Simulation summary

formula, symmetry, case, theory, remark, result
α-cristobalite SiO2(101) with 4.9 single silanols per nm², -, "band of the Ti-O stretch of O bonded to Hf and Ti (one mode per cell) at the reacting site after the step Hf-O-H* + Ti(OMe)4 → Hf-O-Ti(OMe)3* + MeOH (earlier: HfCl4 binds at O-H and loses Cl as HCl, then H2O replaces the grafted group's Cl with OH, releasing HCl (three times)), 1.6 nm² cell", rev-vdW-DF2, the product may have lower forms, mean length of the stretching bonds 1.796 Å
interfacial Si in the Ru(0001)/two-layer graphene coincidence supercell, -, "1 solute per 0.82 nm², 13:16 surface-cell coincidence, twist 13.9°, graphene strain -1% and -1%", RPBE+D4, "the same calculation in r2SCAN missed its lab check; an idealized interface, with no sites tried inside the graphene; its dispersion energy is unsure; its electronic state is unsure", Rice-Wang change in the work of separation per solute atom (negative if embrittling) (solute on the Ru fracture surface) -0.01 eV
ScF3(100) at its fivefold site, -, "reaction Sc(CF3COO)2* + F* → Sc vacancy + ScF(CF3COO)2(g) at a top Sc atom (originally bonded to 5 F), 1.62 nm² cell", r²SCAN+rVV10, not checked against measurements; a state may be metastable; includes a rearrangement of the surface; the vacancy's form may be peculiar to r2SCAN+rVV10, desorption energy of the etch product 5.89 eV
cubic yttrium oxide, -, "Cu_Y center, charge +2, spin 1, on the Y site with 6 O at a mean 2.28 Å, about C1 symmetry, nucleus: O with 4 Y at 2.24 to 2.33 Å, 2.8 Å from the atom with the most spin", r²SCAN on HSE06 geometries, "a lower, rearranged state exists; in a test radical the isotropic part was over 25% off the all-electron value", isotropic ¹⁷O hyperfine coupling a -4.17 MHz; axial ¹⁷O hyperfine coupling b (A∥ = a + 2b) -5.29 MHz
non-crystalline Ga2O3, -, "Ga atom (neighbours O at 1.83, 1.85, 1.90, 1.99 and 2.08 Å; nearest metal Ga at 2.69 Å; 4.86 Å from the defect) at an O vacancy holding one H (charge 0; as H on metal; the missing O was bonded to 3 Ga; nearest metals Ga at 1.9 Å, Ga at 2.1 Å, Ga at 2.1 Å, Ga at 3.1 Å and Ga at 3.6 Å)", HSE06 on r²SCAN geometries, a learned potential made the glass; this form is never the stable one in HSE06, net s spin on the atom (in its PAW sphere) 0.006 electrons; net p spin on the atom (in its PAW sphere) 0.005 electrons; net d spin on the atom (in its PAW sphere) 0.001 electrons
monoclinic zirconia, P21/c, "Al_Zr-Ge_Zr pair, charge 0, spin 1/2, about C1 symmetry, nucleus: Zr with 7 O at 2.03 to 2.29 Å, 2.21 Å from the atom with the most spin", DD-PBE0 on HSE06 geometries, "a lower, rearranged state exists; the isotropic part lacks core polarization", axial ⁹¹Zr hyperfine coupling b (A∥ = a + 2b) -0.95 MHz
reaction SiH3CH3* → CH3* + SiH3* on Si-terminated MnP-type RhSi(011) (axes b < a < c) precovered with 20.2 Rh per nm², -, surface cell area 1.58 nm², rev-vdW-DF2, not checked against measurements; it may split as it lands, reaction energy (each species adsorbed separately) -1.47 eV
single Co adatom on Cu(111) with 0.25 ML Ga substituted into the top layer, -, -, r²SCAN+rVV10, not checked against measurements; the added element's arrangement is assumed, hopping diffusion barrier in the easiest direction 0.200 eV
zinc-blende GaAs, F-43m, "interstitial Au, net spin 1 μB at charge 0 and 0 μB at charge -1, in a metastable form at charge -1", HSE, one charge is never the lowest (negative U); such energies were too low in their lab check, vertical photoionization energy (electron release from charge -1) 0.60 eV; vertical emission energy if radiative (hole capture at charge -1) 0.75 eV
amorphous indium gallium zinc oxide with an atomic ratio of In:Ga:Zn = 2:1:3, -, "O atom (neighbours Zn at 1.94 Å (which has 4 O), Ga at 2.01 Å (5 O), Zn at 2.12 Å (4 O), In at 2.33 Å (6 O); 3.14 Å from the defect) at an O vacancy (charge +2; the missing O was bonded to 2 Ga and 2 Zn; nearest metals Ga at 1.9 Å, Zn at 2.4 Å, Ga at 2.4 Å, Zn at 2.5 Å and Zn at 3.6 Å)", LAK on r²SCAN geometries, such values missed their lab check; a learned potential made the glass; includes a lasting rearrangement of the glass, quadrupole coupling C_Q of ¹⁷O -3.20 MHz; field-gradient asymmetry η 0.51
amorphous indium gallium zinc oxide with an atomic ratio of In:Ga:Zn = 5:1:6, -, "O atom (bonded to 2 In and 2 Ga; 3.95 Å from the defect) at an O vacancy (charge 0; the missing O was bonded to 2 In and 2 Zn; nearest metals In at 1.7 Å, Zn at 1.7 Å, In at 2.4 Å, Zn at 2.7 Å and Zn at 3.1 Å)", LAK on r²SCAN geometries, such values missed their lab check; a learned potential made the glass, quadrupole coupling C_Q of ¹⁷O 3.10 MHz
the first intermediate in the aqueous cleavage of the In-O bond of [In(OH)3-OSi(OH)3]⁻ (a cluster model of a silicate of In) by HF2⁻, -, "3 further explicit waters, etchant at 1 mol/L, a path on which the metal first binds the new group; at this point: with the bond whole and a new group other than water on the metal", ωB97M-V/SMD//B3LYP-D4, continuum solvation is poor at so high a charge, In-O Wiberg bond order (bond to the leaving group) 0.38
In-Zn-O in the amorphous phase (In:Zn at. ratio 5:1), -, "O atom (bonded to 3 In and 1 Zn at 1.94 to 2.42 Å), defect-free, melt-quenched sample 3", r²SCAN with semicore states, such values missed their lab check; a learned potential made the glass, quadrupole coupling C_Q of ¹⁷O -1.56 MHz
"hydroxylated monoclinic-phase HfO2 (-111), OH site density 2.3 per nm² terminal plus 2.3 per nm² bridging", -, "reaction O-H* + W(NtBu)2(NMe2)2 → O-W(NtBu)2(NMe2)* + HNMe2 (first ligand exchange), 1.31 nm² surface cell", HSE06-D3(BJ)//r²SCAN+rVV10, not checked against measurements, "adsorption energy before reaction (negative if bound) -2.01 eV; reaction energy (from the separated reactants to the separated products) -1.09 eV; reaction energy (from the separated reactants to the separated products, at the best site found) -2.87 eV; reaction energy (from the separated reactants to the adsorbed products, before desorption) -1.85 eV; desorption energy of the gaseous product 0.76 eV"
isolated N adatom on Al(100), -, -, RPBE, the same calculation in r2SCAN+rVV10 missed its lab check on barriers, hopping diffusion barrier in the easiest direction 0.488 eV
aqueous reaction of water with the SiO2 model cluster SiF3-OSi(OH)3 that breaks the Si–O bond, -, "associative mechanism, in pure water, 4 extra water molecules treated explicitly", PBE0-D3(BJ)/SMD//B3LYP-D4, this method missed its lab check, "Gibbs energy barrier at 25 °C (largest rise from the reactants or any minimum reached first) 39.7 kJ/mol; log10 of the Eyring rate per bond in s⁻¹ (25 °C, in pure water) 5.8"